First-principles data

Within PBEsol, the (010) surface of Ti2PtNiSi2 in P21/m (5.6 Å film) is found to have a mean nearest-neighbour distance of 2.378 angstrom, a distance between the top and bottom atomic planes of the slab of 4.009 angstrom and a minimum nearest-neighbour distance of 2.164 angstrom.
A (1 0 0)-oriented surface of BaZnAsF in P4/nmm, #129 (6.3 Å thick) was studied in HSE06@PBE, where its theoretical band gap equals 1.26 eV.
A (11-20)-oriented surface of Ga2NAs in R3m, #160 (7.3 Å thick) was studied in PBE+D3, where its electron affinity χ equals 4.40 eV.
Within HSE06@PBE, lithium sulphide (Li2S) in Immm, #71 (+3.6% biaxial strain in the (110) plane) is found to have a theoretical widest band gap in the vicinity of the Fermi level of 4.208 eV and a theoretical electronic gap between occupied and empty levels of 4.208 eV.
A (11-20)-oriented surface of ordered Cd0.5Zn0.5S in R3m, #160 (6.0 Å thick) was studied in PBE, where its electron affinity χ equals 3.97 eV.
A sheet of WSSe in P3m1, #156 (4 layers thick) was studied in r2SCAN+D3(BJ), where its cleaving energy equals 0.51 J/m^2.
Within LAK, a (11-20) film of ordered Cd0.5Hg0.5S (~8 Å slab cut parallel to the {110} planes of the cubic parent structure) is found to have an electron affinity χ of 4.58 eV.
ordered HgS0.2Te0.8 in Imm2, #44 was studied in PET-OMAD-S (machine-learned potential), where its isotropic shear modulus μ (Hill approximation) equals 12.58 GPa, its E_VRH equals 34.31 GPa, its Poisson's ratio (Voigt–Reuss–Hill average) equals 0.364, its longitudinal wave velocity of the polycrystalline aggregate equals 2.730 km/s, its speed of sound (shear waves, polycrystal) equals 1.263 km/s and its Debye temperature derived from elastic moduli equals 132.7 K.
Within PBEsol, a (0 0 1)-oriented surface of Pt3Pd2 in C2/m, #12 (8.7 Å thick) is found to have a specific surface energy of 2.04 J/m^2.
The (111) surface of Al in Fm-3m (20.9 Å film) was studied in MEAM (force field), where its specific surface energy equals 0.63 J/m^2. In the lab, Al (Fm-3m) shows a mean surface energy of 1.1 J/m² (300 K, approximate).
Within PBE, a (0 1 0)-oriented surface of Sn2Si2Ge3C in Cm, #8 (7.8 Å thick) is found to have a work function φ of 4.28 eV.
Sb_Si in YRu2Si2 in I4/mmm, #139 (sublattice concentration 1/10) was studied in rev-vdW-DF2 (remark: doubtful: it includes the strain energy of another functional's geometry), where its substitution energy E_sub equals 1.69 eV.
Within PBEsol, a (1 0 0)-oriented surface of AlWMo in I4mm, #107 (6.5 Å thick) is found to have a work function φ of 4.10 eV.
Within PET-OMat-S (machine-learned potential), the (010) surface of ZrTiSi2 in Pmc21 (15.5 Å film) is found to have a specific surface energy of 2.14 J/m^2.
A (1 0 0)-oriented surface of lanthanum orthotantalate (LaTaO4) in I-4m2, #119 (8.0 Å thick) was studied in PBEsol, where its electron affinity χ equals 2.54 eV.
Cd4ZnHgTe6 in Pm, #6 was studied in r2SCAN, where its E_f equals -0.49 eV/atom.